## hexagonal NbB2, titanium-for-niobium substitution, under +1.2% of biaxial strain in the (0001) plane, 1 in 8
GGA-PBEsol results
lattice constant a: 3.133 Å
lattice constant c: 3.237 Å
mean distance from the doped site to its 12 nearest neighbours: 2.408 Å
change in volume per atom: -0.624 %

## ZrSeF2 [P4/mmm, tetragonal]
GGA-PBEsol results
lattice constant a: 4.154 Å
lattice constant c: 5.101 Å